Computed values

clean Si(001)-2×1, reaction Si3H8(g) → SiH(SiH3)2* + H* (dissociative adsorption) at neighbouring atoms of two dimers in one row (bare Ge and bare Ge), 2.36 nm² cell by r2SCAN+rVV10 -> Si-Ge distance at the transition state (a bond that the reaction forms) 2.91 Å, H-Ge distance at the transition state (a bond that the reaction forms) 1.91 Å, Si-H distance at the transition state (a bond that the reaction breaks) 1.66 Å, lower bound on the transition state's imaginary frequency 127 cm-1